When Mg2Zn4SSe5 (space group P3m1) (-0.8% biaxial strain in the (0001) plane) is calculated with MACE-MPA-0+D3(BJ) (machine-learned potential), the energy relative to the unstrained cell is 1.062 meV/atom and the mean in-plane stress, positive in tension is -0.922 GPa.
We ran PET-OMat-S (machine-learned potential) on Al6GaSb7 (space group I-4m2) ((001) in-plane biaxial strain of +0.5%) and found that its energy relative to the unstrained cell is 0.359 meV/atom and its mean in-plane stress, positive in tension is 0.379 GPa.
When AlO3Sc (space group R32) (+2% strain along [0001], no Poisson relaxation) is calculated with rigid-ion Morse (force field), the energy relative to the unstrained cell is 4.620 meV/atom and the uniaxial stress, positive in tension is 7.273 GPa.
We ran SevenNet-l3i5 (machine-learned potential) on AlGa2N6Sc3 (space group Cm) ((100) in-plane biaxial strain of +1.6%) and found that its energy relative to the unstrained cell is 6.126 meV/atom and its mean in-plane stress, positive in tension is 4.806 GPa.
When YNi2Si2 (space group I4/mmm) (+1.5% biaxial strain in the (001) plane) is calculated with MACE-MPA-0 (machine-learned potential), the energy relative to the unstrained cell is 3.761 meV/atom and the mean in-plane stress, positive in tension is 2.610 GPa.
When cubic SrF2 (space group Fm-3m) (-1% biaxial strain in the (110) plane) is calculated with PBE+D3(BJ)+SOC, the energy relative to the unstrained cell is 1.308 meV/atom and the mean in-plane stress, positive in tension is -1.332 GPa.
We ran PBE+D3(BJ) on MoNbSe8W2 (space group Pmm2) ((010) in-plane biaxial strain of -1.5%) and found that its energy relative to the unstrained cell is 6.635 meV/atom and its mean in-plane stress, positive in tension is -3.513 GPa.
We ran PBEsol on β-N4Si3 ((0001) in-plane biaxial strain of -2.4%) and found that its energy relative to the unstrained cell is 20.98 meV/atom and its mean in-plane stress, positive in tension is -13.63 GPa.
When ZnSnO3 (space group R32) (-3.6% biaxial strain in the (0001) plane, other dimensions held) is calculated with SevenNet-l3i5 (machine-learned potential), the energy relative to the unstrained cell is 39.30 meV/atom and the mean in-plane stress, positive in tension is -15.97 GPa.
When TaVN2 (space group P-6) (+1.5% uniaxial strain along [1-100], other dimensions held) is calculated with PBEsol, the energy relative to the unstrained cell is 3.303 meV/atom and the uniaxial stress, positive in tension is 7.346 GPa.
When MnAlO3 (space group P-1) (+2.4% biaxial strain in the (001) plane) is calculated with MACE-MPA-0 (machine-learned potential), the energy relative to the unstrained cell is 12.49 meV/atom and the mean in-plane stress, positive in tension is 8.290 GPa.
When Ba2O6PbZr (space group P4/mmm) ((001) in-plane biaxial strain of +1.5%) is calculated with PET-OMAD-S+D3(BJ) (machine-learned potential), the energy relative to the unstrained cell is 6.145 meV/atom and the mean in-plane stress, positive in tension is 4.277 GPa.
When AgCoZn2 (space group P4/mmm) ((001) in-plane biaxial strain of +1%) is calculated with PET-MAD-S 1.6 (machine-learned potential), the energy relative to the unstrained cell is 0.427 meV/atom and the mean in-plane stress, positive in tension is 0.491 GPa.
We ran SevenNet-0 (machine-learned potential) on CLuRu3 (space group Pm-3m) ((110) in-plane biaxial strain of -2.4%) and found that its energy relative to the unstrained cell is 13.54 meV/atom and its mean in-plane stress, positive in tension is -6.660 GPa.
We ran MACE-MPA-0 (machine-learned potential) on Sr2TiRuO6 (space group P4/mmm) (+3% shear strain between [100] and [001]) and found that its energy relative to the unstrained cell is 2.461 meV/atom and its shear stress is 2.127 GPa.
We ran PET-MAD-S 1.6 (machine-learned potential) on double perovskite O6Sr2WZn (space group P21/c) (+0.75% [010] uniaxial strain) and found that its energy relative to the unstrained cell is 0.351 meV/atom and its uniaxial stress, positive in tension is 1.217 GPa.